Calculations on a neutral In antisite on the S site (site 2 of 2) in InSc$_6$S$_4$ in P2$_1$/m, monoclinic (44-atom host supercell, chemical potentials taken from the elemental phases) with BEEF-vdW (remark: doubtful: it includes the strain energy of another functional's geometry) yield a formation enthalpy of 4.52 eV.
With SCAN+rVV10, we obtain for a nanosheet of TiHfS$_2$Se$_2$ in C2/m, monoclinic (4 layers thick) an electron affinity (EA) of 5.58 eV.
With PBEsol, we obtain for a neutral Sn-on-Ga antisite (next to 2 Ga and 1 Sn) in Ba2Ga3Sn in Pmm2 (24-atom cell) a near-Fermi-level density of states (DOS, window half-width ≈ 0.4 eV) of 0.478 states/eV per atom.
Calculations on a Mg-on-Ti substitution (site 2 of 2) in D024 Pd$_3$Ti in P6$_3$/mmc, hexagonal (on 1 of 12 sublattice sites) with PBEsol yield a near-Fermi-level density of states (DOS, window half-width ≈ 0.4 eV) of 0.292 states/eV per atom.
With HSE06, we obtain for an I-on-Te substitution in Bi$_4$Pt$_3$Te$_2$ in P31m, trigonal (on 1 of 6 sublattice sites) a ΔE$_{sub}$ of 0.41 eV.
Calculations on a neutral In antisite on the Ga site (site 2 of 2) in Al$_2$Ga$_3$InN$_6$ in C222, orthorhombic (24-atom host supercell, chemical potentials taken from the elemental phases) with PBEsol yield a formation enthalpy of 1.55 eV.
With PET-MAD-S 1.6 (machine-learned potential), we obtain for a neutral Sr vacancy in BiAuSr in F$\bar{4}$3m, cubic (24-atom host supercell, chemical potentials taken from the elemental phases) a formation enthalpy of 3.30 eV.
Calculations on the (001) surface of WRu2 in I41/amd (5.9 Å film) with PBEsol yield a near-Fermi-level density of states (DOS, window half-width ≈ 0.2 eV) of 1.164 states/eV per atom.
Calculations on Au2Ag3Cu2 in Cmmm with r²SCAN yield a V/N of 15.8 Å³/atom.
Calculations on a Li-on-Ru substitution in WC-type ruthenium monoboride (on 1 of 18 sublattice sites) with r2SCAN+SOC yield a near-Fermi-level density of states (DOS, window half-width ≈ 0.4 eV) of 0.301 states/eV per atom.
With MACE-MPA-0 (machine-learned potential), we obtain for Sn$_2$Si$_3$Ge in P2$_1$, monoclinic a V/N of 22.9 Å³/atom.
Calculations on a neutral Y interstitial in YPtSi in Pnma (24-atom cell, from the pure elements) with r²SCAN yield a formation enthalpy of 4.94 eV.
With r²SCAN, we obtain for a neutral Sb antisite on the Au site in AuLa$_2$Sb$_4$ in P$\bar{4}$m2, tetragonal (calculated in a cell of 28 atoms) an average outward displacement of the defect's nearest neighbors of 0.155 Å and a max. displacement of host atoms of 0.255 Å.
Calculations on the (1 0 0) surface plane of CuPdAsO in P4/nmm, tetragonal (t$_{film}$ = 3.9 Å) with r²SCAN yield an electron work function of 5.17 eV.
With TM, we obtain for the (10$\bar{1}$0) surface plane of Cu$_2$Pt in P$\bar{3}$m1, trigonal (t$_{film}$ = 9.2 Å) an electron work function of 5.00 eV.
Calculations on a Zn-on-Co substitution in CoNbTa in Fmmm, orthorhombic (on 1 of 12 sublattice sites) with r2SCAN+rVV10 yield a near-Fermi-level density of states (DOS, window half-width ≈ 0.4 eV) of 0.918 states/eV per atom.